First-principles data

Calculations on HgTe (space group P3221) with HSE06 yield a HSE06 Fermi surface complexity factor for electrons of 1.2, a HSE06 conduction-band effective mass in the light-mass direction of 0.19 m_0, a maximum eigenvalue of the electron effective mass tensor at the HSE06 level of 0.34 m_0, a smallest HSE06-calculated vertical energy difference between the electron band and the next band near the CB edge of 0.93 eV, an assured n-type complexity factor calculated with the HSE06 hybrid functional of 1.1 and an assured electron DOS mass mde calculated with the HSE06 hybrid functional of 0.29 m_0.

Calculations on BiMgZnInO6 (space group R3) with HSE06 yield a HSE06 Fermi surface complexity factor for electrons of 1, a HSE06 conduction-band effective mass in the light-mass direction of 0.30 m_0, a maximum eigenvalue of the electron effective mass tensor at the HSE06 level of 0.31 m_0, an assured n-type complexity factor calculated with the HSE06 hybrid functional of 1, an assured electron DOS mass mde calculated with the HSE06 hybrid functional of 0.30 m_0 and a min[E_CB2(k) − E_CB1(k)] for k near the CBM (HSE06, up to 5 eV) of 4.34 eV.